Relaxed structures from a DFT study of Cu on Ga's site at the As core of the perfect 60° dislocation in GaAs (F-43m)

They can include metastable forms and reference structures, such as a clean host or a free molecule. Learned potentials proposed many of the starting structures, and made any amorphous part.

The defect in the dipole's cell (As288CuGa287), relaxed in r2SCAN with forces of up to 0.11 eV/Å left:
576
Lattice="18.9511 -19.7375 -0.8986 22.6495 19.7375 0.508 0 0 16.0337" pbc="T T T"
As 24.819 -0.433 -0.235
As 16.024 -3.764 0.02
As 23.01 -3.709 0
Ga 18.28 -2.889 -0.044
Ga 25.316 -2.87 0.007
Ga 23.18 -6.172 0.133
As 20.647 -16.861 0.214
Ga 23.027 -16.025 0.209
As 23.191 -13.558 0.236
Ga 25.554 -12.762 0.25
As 25.608 -10.271 0.227
Ga 20.929 -9.454 0.219
As 20.875 -6.993 0.156
As 27.959 -6.918 0.201
Ga 16.264 -6.199 0.213
As 30.337 -3.433 0.186
Ga 16.125 -16.039 0.274
As 16.278 -13.586 0.333
Ga 18.581 -12.744 0.268
As 18.626 -10.289 0.267
Ga 27.954 -9.437 0.266
Ga 30.301 -5.99 0.269
Ga 11.638 -3.078 0.35
Ga 14.078 -9.516 0.404
As 14.031 -7.104 0.429
As 11.157 -0.694 0.362
As 11.785 -10.295 0.525
Ga 32.878 -2.737 0.496
Ga 9.472 -6.37 0.637
As 7.161 -7.054 0.741
As 40.428 -0.437 0.67
As 33.502 -0.316 0.742
Ga 35.914 0.446 0.699
As 9.456 -3.987 0.788
As 36.461 2.869 0.845
Ga 5.161 -2.852 0.9
Ga 32.137 3.969 1.015
Ga 34.444 7.039 0.972
As 5.717 -0.438 1.077
Ga 8.146 0.346 1.057
Ga 1.2 0.441 1.054
As 8.824 2.756 1.141
As 29.901 3.111 1.149
As 32.131 6.356 1.069
As 11.316 6.005 1.246
Ga 27.56 7.074 1.247
Ga 29.813 10.277 1.177
Ga 11.358 3.454 1.262
Ga 13.652 6.924 1.323
As 13.659 9.446 1.272
As 27.521 9.493 1.267
Ga 16.003 10.272 1.348
Ga 25.441 3.741 1.414
As 18.404 6.151 1.405
As 25.311 6.186 1.357
Ga 20.71 6.981 1.404
As 20.67 9.443 1.379
Ga 22.975 10.28 1.357
As 23.03 12.737 1.388
As 16.066 12.761 1.355
Ga 18.427 13.557 1.401
Ga 25.333 13.589 1.352
As 25.498 16.041 1.436
As 14.439 -0.545 1.521
As 16.249 2.832 1.455
As 23.206 2.858 1.502
Ga 18.551 3.684 1.487
As 18.624 16.022 1.464
Ga 21 16.863 1.474
As 21.353 -0.442 1.736
Ga 16.668 0.382 1.652
Ga 23.611 0.418 1.724
As 28.272 -0.357 1.77
As 19.488 -3.72 1.988
Ga 14.916 -2.935 2.036
Ga 21.771 -2.883 1.962
Ga 19.696 -6.172 2.149
As 26.603 -3.656 2.055
Ga 28.947 -2.77 2.117
Ga 30.267 0.904 2.069
Ga 19.538 -16.024 2.226
Ga 22.041 -12.734 2.241
As 22.095 -10.269 2.226
Ga 24.424 -9.451 2.22
As 17.42 -7.015 2.219
As 24.39 -6.975 2.154
Ga 26.716 -6.136 2.18
As 17.201 -16.885 2.266
As 19.711 -13.566 2.265
As 29.12 -10.315 2.29
Ga 17.484 -9.463 2.274
As 31.478 -6.884 2.305
Ga 15.186 -12.743 2.358
As 15.207 -10.312 2.393
Ga 12.872 -6.272 2.425
As 12.738 -3.861 2.374
Ga 33.856 -6.12 2.455
As 34.016 -3.635 2.508
Ga 10.64 -9.521 2.552
As 10.613 -7.122 2.615
Ga 36.455 -2.861 2.575
As 36.97 -0.43 2.693
Ga 39.353 0.42 2.684
Ga 6.076 -6.207 2.769
Ga 8.457 -3.089 2.828
Ga 32.569 0.73 2.792
As 6.156 -3.776 2.874
Ga 35.462 3.789 2.871
As 33.171 3.085 2.988
As 35.54 6.21 2.955
As 9.055 -0.721 3.083
As 2.274 -0.415 3.052
Ga 4.655 0.437 3.079
As 5.207 2.866 3.11
Ga 7.654 3.628 3.139
Ga 30.996 7.115 3.097
Ga 28.759 3.905 3.171
As 7.76 6.119 3.16
As 28.717 6.312 3.234
Ga 10.14 6.893 3.23
As 30.966 9.516 3.158
As 12.668 2.706 3.301
Ga 12.489 10.321 3.255
Ga 26.394 10.306 3.287
As 26.427 12.741 3.339
Ga 13.147 0.234 3.408
As 26.596 2.914 3.424
Ga 14.988 3.636 3.417
As 14.879 6.123 3.35
As 21.882 6.16 3.413
Ga 17.207 6.967 3.396
Ga 24.161 7.007 3.365
As 17.181 9.444 3.362
As 24.114 9.456 3.354
Ga 19.51 10.264 3.383
As 19.574 12.729 3.403
Ga 21.904 13.563 3.402
As 19.763 2.858 3.516
Ga 22.037 3.703 3.491
As 22.098 16.021 3.47
Ga 24.432 16.89 3.456
As 17.895 -0.446 3.703
Ga 20.155 0.41 3.702
Ga 27.04 0.498 3.721
As 24.819 -0.432 3.772
As 23.006 -3.708 3.998
Ga 18.328 -2.882 3.981
Ga 25.313 -2.869 4.009
Ga 23.18 -6.17 4.14
As 16.093 -3.759 4.058
As 20.647 -16.861 4.222
Ga 23.026 -16.025 4.217
As 23.191 -13.557 4.244
As 25.608 -10.27 4.235
Ga 20.929 -9.453 4.227
As 20.875 -6.992 4.161
As 27.959 -6.918 4.21
Ga 16.268 -6.197 4.223
As 30.336 -3.433 4.195
Ga 16.125 -16.04 4.286
As 16.279 -13.587 4.348
Ga 25.553 -12.76 4.256
Ga 18.582 -12.743 4.276
As 18.626 -10.287 4.273
Ga 27.955 -9.437 4.275
Ga 30.301 -5.99 4.278
Ga 14.07 -9.48 4.404
As 14.013 -7.057 4.412
Ga 11.645 -3.02 4.413
As 11.143 -0.644 4.383
As 11.785 -10.283 4.536
Ga 32.877 -2.737 4.506
Ga 9.479 -6.365 4.65
As 7.166 -7.048 4.747
As 40.428 -0.438 4.678
Ga 35.913 0.447 4.71
As 9.475 -3.983 4.783
As 33.501 -0.316 4.752
Ga 5.176 -2.856 4.905
As 36.46 2.87 4.856
Ga 32.138 3.973 5.024
Ga 34.445 7.048 4.981
As 5.712 -0.439 5.085
Ga 8.138 0.336 5.062
Ga 1.199 0.441 5.06
As 8.823 2.749 5.145
As 32.132 6.361 5.078
As 29.901 3.114 5.158
Ga 29.817 10.283 5.184
Ga 11.36 3.453 5.269
As 11.316 6.005 5.254
Ga 13.652 6.926 5.331
Ga 27.563 7.078 5.256
As 13.659 9.448 5.281
As 27.525 9.497 5.275
Ga 25.444 3.745 5.423
As 18.406 6.154 5.414
As 25.315 6.189 5.365
Ga 20.712 6.983 5.413
As 20.671 9.445 5.388
Ga 16.004 10.273 5.357
Ga 22.976 10.282 5.366
As 23.032 12.738 5.397
As 16.066 12.761 5.364
Ga 18.427 13.557 5.41
Ga 25.336 13.589 5.361
As 25.509 16.04 5.443
As 14.447 -0.54 5.53
As 16.253 2.837 5.464
As 23.21 2.862 5.511
Ga 18.554 3.688 5.496
As 18.624 16.021 5.474
Ga 21 16.862 5.486
As 21.363 -0.439 5.747
Ga 16.676 0.387 5.661
Ga 23.618 0.423 5.734
As 28.272 -0.355 5.779
As 19.527 -3.717 6.004
Ga 14.934 -2.928 6.045
Ga 21.798 -2.88 5.975
As 26.598 -3.654 6.062
Ga 28.944 -2.769 6.125
Ga 30.267 0.906 6.077
Ga 19.54 -16.024 6.234
Ga 22.042 -12.733 6.249
As 22.095 -10.268 6.233
Ga 24.424 -9.45 6.228
As 17.426 -7.018 6.225
As 24.389 -6.974 6.162
Ga 19.702 -6.171 6.157
Ga 26.715 -6.134 6.188
As 17.204 -16.888 6.274
As 19.713 -13.566 6.272
As 29.119 -10.315 6.298
Ga 17.487 -9.462 6.282
As 31.477 -6.885 6.314
Ga 15.181 -12.726 6.363
As 15.2 -10.29 6.394
Ga 12.877 -6.252 6.436
As 12.754 -3.839 6.407
Ga 33.855 -6.122 6.464
As 34.015 -3.636 6.517
Ga 10.643 -9.507 6.565
As 10.618 -7.108 6.632
Ga 36.453 -2.862 6.584
As 36.971 -0.432 6.701
Ga 39.355 0.418 6.692
Ga 6.083 -6.206 6.778
Ga 8.479 -3.09 6.836
Ga 32.569 0.734 6.801
As 6.175 -3.776 6.883
Ga 35.462 3.795 6.88
As 33.17 3.09 6.997
As 35.538 6.219 6.965
As 9.061 -0.719 7.085
As 2.269 -0.415 7.059
Ga 4.644 0.436 7.084
As 5.204 2.864 7.116
Ga 7.649 3.63 7.139
Ga 30.999 7.122 7.106
Ga 28.761 3.909 7.18
As 7.759 6.12 7.165
As 28.72 6.316 7.242
Ga 10.14 6.892 7.237
As 30.97 9.522 7.166
As 12.67 2.707 7.309
Ga 12.489 10.321 7.264
Ga 26.399 10.309 7.296
As 26.433 12.744 7.348
Ga 13.162 0.236 7.425
As 26.598 2.917 7.433
Ga 14.988 3.641 7.425
As 14.879 6.126 7.358
As 21.884 6.163 7.422
Ga 17.207 6.969 7.405
Ga 24.163 7.009 7.374
As 17.182 9.446 7.37
As 24.117 9.458 7.363
Ga 19.511 10.265 7.392
As 19.576 12.73 7.412
Ga 21.906 13.564 7.412
As 19.765 2.862 7.525
Ga 22.039 3.707 7.5
As 22.106 16.021 7.48
Ga 24.445 16.887 7.465
As 17.903 -0.443 7.711
Ga 20.16 0.415 7.71
Ga 27.042 0.501 7.731
As 24.821 -0.431 7.783
As 16.132 -3.759 8.045
As 23.012 -3.706 8.017
Ga 18.357 -2.876 7.986
Ga 25.318 -2.868 8.023
Ga 23.181 -6.169 8.15
As 20.648 -16.86 8.231
Ga 23.027 -16.025 8.225
As 25.608 -10.271 8.243
Ga 20.93 -9.452 8.235
As 20.876 -6.992 8.171
As 27.958 -6.917 8.218
Ga 16.275 -6.198 8.229
As 30.335 -3.432 8.203
Ga 16.126 -16.038 8.29
As 16.28 -13.585 8.347
As 23.191 -13.558 8.252
Ga 25.554 -12.762 8.265
Ga 18.583 -12.743 8.284
As 18.628 -10.288 8.281
Ga 27.954 -9.437 8.283
Ga 30.3 -5.989 8.286
Ga 14.071 -9.466 8.414
As 14.015 -7.04 8.425
As 11.146 -0.628 8.392
Ga 11.686 -2.998 8.467
Ga 32.876 -2.737 8.513
As 11.786 -10.269 8.55
Ga 9.487 -6.346 8.672
As 40.43 -0.439 8.688
Ga 35.914 0.446 8.716
As 7.176 -7.042 8.757
As 9.504 -3.96 8.805
As 33.502 -0.316 8.759
Ga 5.201 -2.865 8.921
As 36.462 2.869 8.861
Ga 8.115 0.347 9.04
Ga 32.139 3.978 9.033
Ga 34.445 7.06 8.992
As 5.703 -0.439 9.088
Ga 1.201 0.442 9.071
As 8.814 2.752 9.146
As 32.134 6.368 9.088
As 29.903 3.119 9.168
Ga 29.823 10.288 9.193
Ga 11.349 3.447 9.27
As 11.314 6.001 9.261
Ga 13.649 6.921 9.339
Ga 27.565 7.081 9.264
As 13.658 9.445 9.29
As 27.53 9.501 9.284
Ga 25.445 3.746 9.431
As 18.406 6.156 9.423
As 25.317 6.191 9.374
Ga 20.713 6.985 9.422
As 20.673 9.446 9.397
Ga 16.002 10.271 9.366
Ga 22.978 10.283 9.375
As 23.035 12.739 9.406
As 16.065 12.76 9.373
Ga 18.426 13.556 9.418
Ga 25.341 13.59 9.37
As 14.457 -0.539 9.536
As 16.252 2.841 9.471
As 23.21 2.863 9.52
Ga 18.554 3.691 9.505
As 18.624 16.021 9.481
As 25.524 16.041 9.455
Ga 21 16.862 9.491
Ga 16.678 0.393 9.664
Ga 23.617 0.423 9.744
As 21.361 -0.439 9.758
As 28.274 -0.353 9.788
As 19.517 -3.717 10.026
Ga 14.97 -2.942 10.016
Ga 21.791 -2.88 9.992
As 26.602 -3.654 10.074
Ga 28.947 -2.767 10.135
Ga 30.268 0.91 10.086
Ga 19.539 -16.023 10.243
As 22.095 -10.268 10.242
Ga 24.424 -9.45 10.237
As 17.426 -7.018 10.235
As 24.389 -6.974 10.171
Ga 19.701 -6.172 10.166
Ga 26.716 -6.134 10.198
As 17.203 -16.885 10.281
As 19.712 -13.565 10.281
Ga 22.042 -12.733 10.257
As 29.119 -10.316 10.306
Ga 17.489 -9.462 10.29
As 31.477 -6.885 10.322
Ga 15.185 -12.734 10.365
As 15.206 -10.302 10.392
Ga 12.892 -6.2 10.454
Ga 33.855 -6.121 10.472
As 12.801 -3.779 10.465
As 34.015 -3.636 10.524
Ga 10.649 -9.479 10.581
Ga 36.453 -2.862 10.591
As 10.633 -7.073 10.656
As 36.971 -0.431 10.709
Ga 39.355 0.42 10.7
Ga 6.082 -6.216 10.786
Ga 32.569 0.733 10.807
As 6.2 -3.795 10.902
Ga 8.513 -3.079 10.869
Ga 35.464 3.791 10.885
As 33.172 3.088 11.003
As 35.541 6.214 10.968
As 8.991 -0.683 11.082
As 2.275 -0.415 11.069
Ga 4.655 0.437 11.098
As 5.206 2.865 11.126
Ga 31.003 7.131 11.116
Ga 7.651 3.624 11.151
Ga 28.762 3.915 11.189
As 7.76 6.116 11.175
Ga 10.139 6.891 11.245
As 30.978 9.535 11.176
As 12.642 2.693 11.32
As 28.724 6.323 11.251
Ga 12.488 10.32 11.273
Ga 26.398 10.305 11.305
Ga 13.089 0.216 11.391
As 26.599 2.92 11.441
Ga 14.976 3.619 11.435
As 14.871 6.111 11.367
As 21.882 6.159 11.43
Ga 17.201 6.959 11.413
Ga 24.161 7.007 11.382
As 17.178 9.439 11.379
As 24.116 9.456 11.371
Ga 19.508 10.261 11.401
As 19.574 12.727 11.42
As 26.432 12.739 11.358
Ga 21.904 13.563 11.418
As 19.762 2.856 11.533
Ga 22.036 3.703 11.509
As 22.102 16.021 11.484
Ga 24.438 16.889 11.466
As 17.892 -0.449 11.719
Ga 20.151 0.409 11.721
Ga 27.042 0.502 11.739
As 24.822 -0.43 11.792
As 23.011 -3.707 12.028
Ga 18.329 -2.882 12.009
Ga 25.317 -2.868 12.033
As 16.096 -3.765 12.072
As 20.647 -16.86 12.239
Ga 23.027 -16.025 12.235
Ga 20.929 -9.453 12.244
As 20.876 -6.992 12.18
As 27.959 -6.918 12.227
Ga 16.273 -6.202 12.241
Ga 23.181 -6.17 12.159
As 30.336 -3.433 12.212
As 11.111 -0.874 12.21
Ga 16.126 -16.038 12.299
As 23.191 -13.558 12.261
Ga 25.554 -12.763 12.274
Ga 18.582 -12.742 12.293
As 18.626 -10.287 12.291
As 25.608 -10.272 12.252
Ga 27.954 -9.438 12.291
Ga 30.3 -5.99 12.295
As 16.279 -13.585 12.356
Ga 14.078 -9.493 12.41
As 14.023 -7.077 12.416
Cu 11.688 -3.126 12.416
As 11.788 -10.287 12.549
Ga 32.877 -2.737 12.522
Ga 9.512 -6.277 12.695
As 40.429 -0.437 12.695
Ga 35.914 0.447 12.724
As 7.196 -7.014 12.772
As 33.502 -0.315 12.767
As 9.542 -3.877 12.897
Ga 5.18 -2.862 12.909
As 36.462 2.869 12.869
Ga 32.138 3.972 13.039
Ga 34.446 7.046 12.994
As 5.714 -0.442 13.105
Ga 8.136 0.348 13.095
Ga 1.201 0.441 13.078
As 32.133 6.36 13.094
As 8.821 2.755 13.165
As 29.902 3.113 13.174
Ga 29.837 10.308 13.204
Ga 11.351 3.455 13.292
As 11.314 6.005 13.271
Ga 13.651 6.922 13.348
Ga 27.57 7.089 13.273
As 13.658 9.445 13.298
As 27.54 9.513 13.292
Ga 25.446 3.749 13.439
As 18.4 6.143 13.431
As 25.32 6.196 13.382
Ga 20.706 6.977 13.429
As 20.669 9.44 13.405
Ga 16.002 10.271 13.374
Ga 22.974 10.279 13.382
As 23.031 12.737 13.413
As 16.065 12.76 13.38
Ga 18.426 13.557 13.426
Ga 25.336 13.589 13.376
As 14.398 -0.563 13.52
As 16.238 2.816 13.479
As 23.21 2.863 13.528
Ga 18.542 3.674 13.511
As 18.624 16.021 13.488
As 25.509 16.042 13.454
Ga 21 16.863 13.498
Ga 16.636 0.358 13.666
As 21.359 -0.44 13.765
As 28.273 -0.355 13.796
Ga 23.616 0.423 13.752
As 19.511 -3.72 14.034
Ga 14.816 -2.964 13.995
Ga 21.787 -2.88 14.002
As 26.602 -3.655 14.082
Ga 28.947 -2.769 14.143
Ga 30.267 0.905 14.094
Ga 24.424 -9.452 14.246
As 17.424 -7.019 14.247
As 24.389 -6.976 14.18
Ga 19.699 -6.174 14.176
Ga 26.716 -6.135 14.206
As 17.202 -16.885 14.29
Ga 19.539 -16.024 14.252
As 19.712 -13.566 14.29
Ga 22.041 -12.734 14.266
As 22.095 -10.268 14.251
As 29.119 -10.315 14.315
Ga 17.487 -9.464 14.301
As 31.477 -6.885 14.33
As 12.653 -3.994 14.349
Ga 15.185 -12.735 14.376
As 15.204 -10.303 14.405
Ga 12.901 -6.361 14.473
Ga 33.855 -6.121 14.48
As 34.016 -3.636 14.533
Ga 10.632 -9.536 14.578
As 10.614 -7.144 14.647
Ga 36.454 -2.861 14.599
As 36.971 -0.431 14.717
Ga 39.355 0.42 14.708
Ga 6.075 -6.21 14.797
Ga 32.569 0.732 14.815
As 6.135 -3.781 14.905
Ga 8.422 -3.065 14.89
Ga 35.463 3.79 14.894
As 33.171 3.087 15.012
As 35.541 6.212 14.977
As 9.06 -0.711 15.112
As 2.273 -0.415 15.077
Ga 4.652 0.435 15.107
As 5.206 2.864 15.135
Ga 30.993 7.109 15.121
Ga 7.652 3.628 15.166
Ga 28.758 3.903 15.196
As 7.759 6.118 15.185
As 30.96 9.508 15.185
As 12.661 2.697 15.328
As 28.715 6.309 15.259
Ga 10.139 6.893 15.256
Ga 12.489 10.32 15.281
Ga 26.396 10.305 15.311
Ga 13.14 0.222 15.427
As 26.595 2.913 15.449
Ga 14.982 3.629 15.441
As 14.876 6.118 15.375
As 21.88 6.156 15.438
Ga 17.204 6.963 15.421
Ga 24.159 7.005 15.39
As 17.18 9.442 15.387
As 24.114 9.454 15.378
Ga 19.509 10.262 15.408
As 19.573 12.728 15.428
As 26.426 12.74 15.364
Ga 21.903 13.563 15.426
As 19.758 2.851 15.54
Ga 22.032 3.699 15.516
As 22.101 16.021 15.492
Ga 24.437 16.89 15.475
As 17.876 -0.452 15.72
Ga 20.141 0.402 15.723
Ga 27.04 0.497 15.748
